Simulation summary

Formula  Symmetry  Theory  Remark  Alloy formation enthalpy from the C2/m parent compounds SrN and SrP [meV/atom]
Sr4PN3  Cm, no. 8  DFT (r2SCAN)  doubtful: the cell and its end members may not have kept one structure  26.21